Simulation summary

| Formula | Space group | System | Functional | Result | observed |
|---|---|---|---|---|---|
| SrLu3Ni2Ge6 | P6/mmm | - | r2SCAN | volumetric mass density 8.20 g/cm3; cohesive energy E<sub>c</sub> 4.63 eV atom⁻¹; total DOS at the Fermi energy 0.263 per eV per atom | - |
| tetragonal AuH<sub>3</sub>Ra | P4/mbm | - | r2SCAN | volumetric mass density 9.20 g/cm3; E<sub>compound</sub> − E<sub>competing</sub> phases 48 meV/atom; cohesive energy E<sub>c</sub> 2.72 eV atom⁻¹; total DOS at the Fermi energy 0.12 per eV per atom | - |
| NaAg3Bi2O6 | C2/c | - | r2SCAN | volumetric mass density 7.17 g/cm3; E<sub>compound</sub> − E<sub>competing</sub> phases -8 meV/atom; cohesive energy E<sub>c</sub> 3.48 eV atom⁻¹ | - |
| hexagonal BeKSb | P6<sub>3</sub>/mmc | - | r2SCAN | volumetric mass density 3.39 g/cm3; E<sub>compound</sub> − E<sub>competing</sub> phases 23 meV/atom; cohesive energy E<sub>c</sub> 2.76 eV atom⁻¹ | - |
| CaZrNi2Sb2 | I-42d | - | PBE | volumetric mass density 6.66 g/cm3; E<sub>compound</sub> − E<sub>competing</sub> phases -46 meV/atom; cohesive energy E<sub>c</sub> 4.57 eV atom⁻¹ | - |
| rhombohedral CaO<sub>2</sub>V | R-3m | - | r2SCAN | volumetric mass density 4.46 g/cm3; E<sub>compound</sub> − E<sub>competing</sub> phases 27 meV/atom; cohesive energy E<sub>c</sub> 5.83 eV atom⁻¹ | - |
| tetragonal BiLa<sub>4</sub>Si<sub>2</sub> | I4/mmm | - | r2SCAN | volumetric mass density 5.49 g/cm3; E<sub>compound</sub> − E<sub>competing</sub> phases 251 meV/atom; cohesive energy E<sub>c</sub> 4.55 eV atom⁻¹; total DOS at the Fermi energy 0.40 per eV per atom | - |
| monoclinic Cl<sub>6</sub>CuMn<sub>2</sub> | C2/m | - | r²SCAN+U+rVV10 | volumetric mass density 3.44 g/cm3; E<sub>compound</sub> − E<sub>competing</sub> phases 55 meV/atom; total DOS at the Fermi energy 0.08 per eV per atom | - |
| KCuH2 | Immm | - | r2SCAN | volumetric mass density 2.77 g/cm3; E<sub>compound</sub> − E<sub>competing</sub> phases -31 meV/atom; cohesive energy E<sub>c</sub> 2.55 eV atom⁻¹ | - |
| orthorhombic F<sub>7</sub>Fe<sub>2</sub>Na<sub>2</sub> | Imma | - | r²SCAN+U | volumetric mass density 3.37 g/cm3; E<sub>compound</sub> − E<sub>competing</sub> phases 16 meV/atom | - |
| tetragonal F<sub>6</sub>GdNaRb<sub>2</sub> | I4/m | - | r²SCAN+rVV10 | volumetric mass density 4.49 g/cm3; E<sub>compound</sub> − E<sub>competing</sub> phases 24 meV/atom; cohesive energy E<sub>c</sub> 4.81 eV atom⁻¹ | - |
| orthorhombic CrO<sub>4</sub>W | Cmmm | - | r²SCAN+U | volumetric mass density 7.78 g/cm3; E<sub>compound</sub> − E<sub>competing</sub> phases -25 meV/atom | - |
| BaAg2GeS4 | I-42m | - | r2SCAN | volumetric mass density 4.85 g/cm3; E<sub>compound</sub> − E<sub>competing</sub> phases -33 meV/atom; cohesive energy E<sub>c</sub> 3.87 eV atom⁻¹ | density 4.93 g/cm³ (tetragonal, calculated from X-ray cell) |
| trigonal MgMnO<sub>6</sub>Te | P312 | - | r²SCAN+U | volumetric mass density 5.18 g/cm3; E<sub>compound</sub> − E<sub>competing</sub> phases -17 meV/atom | - |
| triclinic Co<sub>2</sub>O<sub>6</sub>SrTh | P1 | - | r2SCAN | volumetric mass density 7.86 g/cm3; E<sub>compound</sub> − E<sub>competing</sub> phases 116 meV/atom; cohesive energy E<sub>c</sub> 5.89 eV atom⁻¹ | - |
| hexagonal Cs<sub>6</sub>PdPt<sub>2</sub> | P-62m | - | PBE | volumetric mass density 5.54 g/cm3; cohesive energy E<sub>c</sub> 2.11 eV atom⁻¹ | - |
| orthorhombic B<sub>2</sub>BaC<sub>4</sub> | Ama2 | - | r2SCAN | volumetric mass density 3.69 g/cm3; cohesive energy E<sub>c</sub> 6.71 eV atom⁻¹; total DOS at the Fermi energy 0.00 per eV per atom | - |
| orthorhombic Br<sub>4</sub>Pd | Cmmm | - | rev-vdW-DF2 | volumetric mass density 5.43 g/cm3 | - |
| monoclinic AsRb<sub>2</sub>Te<sub>3</sub> | C2/m | - | r²SCAN+rVV10 | volumetric mass density 3.87 g/cm3; cohesive energy E<sub>c</sub> 2.65 eV atom⁻¹ | - |
| rhombohedral Ni<sub>4</sub>S<sub>4</sub>Se<sub>3</sub>Te | R3 | - | r2SCAN | volumetric mass density 5.76 g/cm3; E<sub>compound</sub> − E<sub>competing</sub> phases 52 meV/atom; cohesive energy E<sub>c</sub> 3.68 eV atom⁻¹ | - |
| orthorhombic CoLaSi<sub>2</sub> | Cmcm | - | r2SCAN | volumetric mass density 5.88 g/cm3; E<sub>compound</sub> − E<sub>competing</sub> phases 26 meV/atom; cohesive energy E<sub>c</sub> 5.18 eV atom⁻¹; total DOS at the Fermi energy 0.49 per eV per atom | - |
| tetragonal C<sub>5</sub>Ta<sub>4</sub>W | I4/m | - | PBE | volumetric mass density 14.54 g/cm3; E<sub>compound</sub> − E<sub>competing</sub> phases 83 meV/atom; cohesive energy E<sub>c</sub> 8.45 eV atom⁻¹; total DOS at the Fermi energy 0.36 per eV per atom | - |
| tetragonal InTi<sub>2</sub>V | P4<sub>2</sub>/mmc | - | PBE | volumetric mass density 6.25 g/cm3; E<sub>compound</sub> − E<sub>competing</sub> phases 91 meV/atom; cohesive energy E<sub>c</sub> 4.58 eV atom⁻¹; total DOS at the Fermi energy 1.35 per eV per atom | - |
| CaB2O4 | Ama2 | no spin | PBE | volumetric mass density 2.87 g/cm3; cohesive energy E<sub>c</sub> 6.51 eV atom⁻¹ | CaB2O4 (calciborite, Pccn): density 2.87 g/cm³ (single crystal, X-ray density, X-ray diffraction) |